First-principles data

[optB86b-vdW] Sn3Si4Ge2C3 (Cm) (remark: doubtful: it includes the strain energy of another functional's geometry): enthalpy of formation = 0.43 eV atom⁻¹